Calculated properties

Crystal & Symmetry & System & Method & Remark & Result \\
\hline
α-Ga2O3 & - & Ga-site As (AsGa) & DFT-r2SCAN & - & d_min(As–O), q = +2 1.81 Å; Δr(As) from the lattice site, q = +2 0.13 Å; d_min(As–O), q = 0 2.05 Å; Δr(As) from the lattice site, q = 0 0.04 Å \\
α-quartz SiO2 & P3221 & As on Si's site & DD-RSH-CAM & - & d_min(As–O), q = +1 1.64 Å; Δr(As) from the lattice site, q = +1 0.00 Å; d_min(As–O), q = -1 1.77 Å; Δr(As) from the lattice site, q = -1 0.45 Å \\
B-Nb2O5 & C2/c & interstitial As & DFT-r2SCAN & - & d_min(As–O), q = +5 1.79 Å; d_min(As–O), q = +3 1.93 Å; d_min(As–O), q = -1 1.99 Å \\
rutile TiO2 & P42/mnm & As on Ti's site & DFT-r2SCAN & this charge state isn't settled & d_min(As–O), q = +1 1.83 Å; Δr(As) from the lattice site, q = +1 0.00 Å \\
ferroelectric LiTaO3 & - & O-site As (AsO) & DD-RSH-CAM & - & d_min(As–O), q = +3 1.77 Å; Δr(As) from the lattice site, q = +3 1.31 Å; d_min(As–O), q = +1 1.91 Å; Δr(As) from the lattice site, q = +1 0.81 Å; d_min(As–Li), q = -1 2.29 Å; Δr(As) from the lattice site, q = -1 0.67 Å \\
ordered Hf0.5Zr0.5O2 & No. 4 & O-site As (AsO), an ordered alloy, on the 2a site with 2 Zr + 1 Hf + 1 O neighbours at a mean 2.21 Å & DFT-HSE06 & - & d_min(As–O), q = +7 1.80 Å; Δr(As) from the lattice site, q = +7 1.76 Å; d_min(As–O), q = +5 1.79 Å; Δr(As) from the lattice site, q = +5 1.56 Å; d_min(As–O), q = +3 1.80 Å; Δr(As) from the lattice site, q = +3 1.01 Å \\
monoclinic HfO2 & P21/c & As on O's site, on the 4e site with 3 Hf + 1 O neighbours at a mean 2.19 Å & DFT-r2SCAN & - & d_min(As–O), q = +5 1.79 Å; Δr(As) from the lattice site, q = +5 1.89 Å; d_min(As–O), q = +3 1.84 Å; Δr(As) from the lattice site, q = +3 1.32 Å; d_min(As–O), q = +2 1.95 Å; Δr(As) from the lattice site, q = +2 1.52 Å \\
rutile GeO2 & P42/mnm & As on Ge's site & DFT-HSE06 & this charge state isn't settled & d_min(As–O), q = +1 1.83 Å; Δr(As) from the lattice site, q = +1 0.00 Å; d_min(As–O), q = -1 2.03 Å; Δr(As) from the lattice site, q = -1 0.00 Å \\